DFT results

Calculations on Co3 Pt7 (C2/m, No. 12) with r2SCAN meta-GGA yield a net magnetic moment μ of 0.88 μ_B/atom.

Calculations on Ni1 P2 Zn1 (Cmcm, No. 63) with r2SCAN meta-GGA yield a net magnetic moment μ of 0.00 μ_B/atom.

Calculations on Ba2 Bi2 O1 Se4 (P2_12_12_1, No. 19) with r²SCAN+rVV10 yield a net magnetic moment μ of 0.00 μ_B/atom.

Calculations on C1 In2 (P-3m1, No. 164) with r2SCAN meta-GGA yield a net magnetic moment μ of 0.00 μ_B/atom.

With r²SCAN+rVV10, we obtain for Cu3 Si1 Te1 (P2_13, No. 198) a net magnetic moment μ of 0.00 μ_B/atom.

With r²SCAN+rVV10, we obtain for Ir1 O6 Ru1 Te1 (P2_1/c, No. 14) a net magnetic moment μ of 0.00 μ_B/atom.

With r²SCAN+rVV10, we obtain for GaSiAsO5 (P21) a net magnetic moment μ of 0.00 μ_B/atom.

With HSE06 hybrid DFT, we obtain for Al1 F4 Ga1 H2 O2 (Imma, No. 74) a net magnetic moment μ of 0.00 μ_B/atom.

With r²SCAN+rVV10, we obtain for C23 F12 K2 N1 P1 Si1 (P1, No. 1) a net magnetic moment μ of 0.00 μ_B/atom.

Calculations on Ga1 Rh1 Sb3 Y1 (P3m1, No. 156) with r²SCAN+rVV10 yield a net magnetic moment μ of 0.00 μ_B/atom.

Calculations on Au1 Ca4 Sb3 (Cc, No. 9) with r²SCAN+rVV10 yield a net magnetic moment μ of 0.00 μ_B/atom.

Calculations on Bi2 Ca1 S6 Zr1 (R-3m, No. 166) with r2SCAN meta-GGA yield a net magnetic moment μ of 0.00 μ_B/atom.

Calculations on BaCuO2 (Pnma) with r²SCAN+U yield a net magnetic moment μ of 0.00 μ_B/atom.

Calculations on Ni3 Te5 Ti1 (P-1, No. 2) with r²SCAN+rVV10 (remark: the magnetic order is undecided) yield a net magnetic moment μ of 0.03 μ_B/atom.

With r2SCAN meta-GGA, we obtain for Ag1 S2 Sb1 (Pnma, No. 62) a net magnetic moment μ of 0.00 μ_B/atom.

With r²SCAN+U, we obtain for C2 Li2 Mn1 O8 (C2/c, No. 15) a net magnetic moment μ of 0.00 μ_B/atom.

Calculations on MoCo (P21/m) with r2SCAN meta-GGA (remark: the magnetic order is undecided) yield a net magnetic moment μ of 0.91 μ_B/atom.

Calculations on Sr6Pb2NF (P4/mmm) with r²SCAN+rVV10 yield a net magnetic moment μ of 0.00 μ_B/atom.

With r2SCAN meta-GGA, we obtain for O6 Ru2 Y1 (Pbcn, No. 60) a net magnetic moment μ of 0.00 μ_B/atom.

With r²SCAN+U+rVV10, we obtain for GeW2O7 (P-1) a net magnetic moment μ of 0.10 μ_B/atom.

Calculations on Al2 As1 Sb1 (P-4m2, No. 115) with r²SCAN+rVV10 yield a net magnetic moment μ of 0.00 μ_B/atom.

Calculations on O2 Zr3 (Pmn2_1, No. 31) with r2SCAN meta-GGA yield a net magnetic moment μ of 0.00 μ_B/atom.

Calculations on As1 Fe2 (P4/nmm, No. 129) with r²SCAN+rVV10 yield a net magnetic moment μ of 0.00 μ_B/atom.

With r²SCAN+rVV10, we obtain for Bi5 Ga2 Ge3 (R-3m, No. 166) a net magnetic moment μ of 0.00 μ_B/atom.